Calculated properties

r2SCAN+rVV10 run on Ba₂YS₃ in C2/m, #12 finished: bare plasma frequency ωpl = 3.33 eV, root mean square (RMS) electron velocity on the Fermi surface = 6.36 ×10⁵ m/s, ρ0 × λ = 28.9 ×10⁻¹⁶ Ω m², lowest Drude plasma frequency = 3.23 eV, highest plasma frequency ωp in any direction = 3.39 eV, resistivity scaling figure of merit ρλ for the best axis = 28.1 ×10⁻¹⁶ Ω m²
r2SCAN run on NiCu₃ in P-6m2, #187 finished: bare plasma frequency ωpl = 6.80 eV, root mean square (RMS) electron velocity on the Fermi surface = 6.61 ×10⁵ m/s, ρ0 × λ = 7.34 ×10⁻¹⁶ Ω m², lowest Drude plasma frequency = 6.25 eV, highest plasma frequency ωp in any direction = 7.06 eV, resistivity scaling figure of merit ρλ for the best axis = 6.52 ×10⁻¹⁶ Ω m²